Computed values

CuC<sub>2</sub>S<sub>2</sub>O<sub>6</sub>F<sub>6</sub> (P-1, triclinic)
functional: HSE06
high-frequency dielectric constant: 2.29
refractive index (RI): 1.51
optical anisotropy Δn: 0.064
optical reflectivity at photon energies below E<sub>g</sub>: 0.042
electronic polarizability α<sub>e</sub>: 14.9 Å³ per formula unit

CaMn2SnO6 (R3)
functional: HSE06
high-frequency dielectric constant: 5.92
refractive index (RI): 2.43
optical anisotropy Δn: 0.146
optical reflectivity at photon energies below E<sub>g</sub>: 0.174
electronic polarizability α<sub>e</sub>: 17.3 Å³ per formula unit

NbO(PO<sub>4</sub>) (Pna2<sub>1</sub>, orthorhombic)
functional: r2SCAN
high-frequency dielectric constant: 3.85
ionic permittivity: 24.8
refractive index (RI): 1.96
optical anisotropy Δn: 0.107
optical reflectivity at photon energies below E<sub>g</sub>: 0.105
electronic polarizability α<sub>e</sub>: 11.8 Å³ per formula unit

BaLaAuSe<sub>3</sub> (Cmcm, orthorhombic)
functional: HSE06
high-frequency dielectric constant: 6.84
refractive index (RI): 2.62
optical anisotropy Δn: 0.161
optical reflectivity at photon energies below E<sub>g</sub>: 0.200
electronic polarizability α<sub>e</sub>: 26.7 Å³ per formula unit

Ag<sub>2</sub>Nb<sub>4</sub>O<sub>11</sub> (Cc, monoclinic)
functional: HSE06
high-frequency dielectric constant: 5.45
refractive index (RI): 2.34
optical anisotropy Δn: 0.102
optical reflectivity at photon energies below E<sub>g</sub>: 0.160
electronic polarizability α<sub>e</sub>: 29.7 Å³ per formula unit

Sc<sub>3</sub>Al<sub>3</sub>C<sub>2</sub>O<sub>5</sub> (P6<sub>3</sub>/mmc, hexagonal)
functional: r2SCAN
high-frequency dielectric constant: 6.19
ionic permittivity: 13.4
refractive index (RI): 2.49
optical anisotropy Δn: 0.342
optical reflectivity at photon energies below E<sub>g</sub>: 0.182
electronic polarizability α<sub>e</sub>: 21.9 Å³ per formula unit

Ba<sub>2</sub>SrY<sub>2</sub>Cu<sub>2</sub>PtO<sub>10</sub> (C2/m, monoclinic)
functional: r²SCAN and HSE06
high-frequency dielectric constant: 4.27
ionic permittivity: 10.4
refractive index (RI): 2.07
optical anisotropy Δn: 0.160
optical reflectivity at photon energies below E<sub>g</sub>: 0.121
electronic polarizability α<sub>e</sub>: 31.4 Å³ per formula unit

C<sub>4</sub>H<sub>12</sub>AgNS<sub>5</sub> (Cc, monoclinic)
functional: r²SCAN and r²SCAN+rVV10
high-frequency dielectric constant: 3.49
ionic permittivity: 1.09
refractive index (RI): 1.87
optical anisotropy Δn: 0.272
optical reflectivity at photon energies below E<sub>g</sub>: 0.092
electronic polarizability α<sub>e</sub>: 30.5 Å³ per formula unit

Zr<sub>2</sub>FePtBi<sub>2</sub> (I-42d, tetragonal)
functional: r2SCAN
high-frequency dielectric constant: 20.5
ionic permittivity: 11.7
refractive index (RI): 4.53
optical anisotropy Δn: 0.043
optical reflectivity at photon energies below E<sub>g</sub>: 0.408
electronic polarizability α<sub>e</sub>: 26.5 Å³ per formula unit

W<sub>2</sub>MoSe<sub>2</sub>S<sub>4</sub> (P-6m2, hexagonal)
functional: r²SCAN and r²SCAN+rVV10
high-frequency dielectric constant: 10.9
ionic permittivity: 0.12
refractive index (RI): 3.30
optical anisotropy Δn: 1.455
optical reflectivity at photon energies below E<sub>g</sub>: 0.286
electronic polarizability α<sub>e</sub>: 32.1 Å³ per formula unit

BaMo<sub>2</sub>O<sub>4</sub>(PO<sub>4</sub>)<sub>2</sub> (P2<sub>1</sub>/c, monoclinic)
functional: r2SCAN
high-frequency dielectric constant: 3.40
ionic permittivity: 7.90
refractive index (RI): 1.84
optical anisotropy Δn: 0.133
optical reflectivity at photon energies below E<sub>g</sub>: 0.088
electronic polarizability α<sub>e</sub>: 24.4 Å³ per formula unit

BaBi<sub>2</sub>F<sub>8</sub> (C2/m, monoclinic)
functional: r2SCAN
high-frequency dielectric constant: 3.01
ionic permittivity: 25.5
refractive index (RI): 1.73
optical anisotropy Δn: 0.045
optical reflectivity at photon energies below E<sub>g</sub>: 0.072
electronic polarizability α<sub>e</sub>: 16.0 Å³ per formula unit